Simulation summary

Calculations on a missing cadmium atom in chalcopyrite cadmium silicon arsenide with the study of a defect (r²SCAN, against HSE06's band edges) yield a defect formation energy at mid-gap under the most favorable growth conditions of 1.14 eV.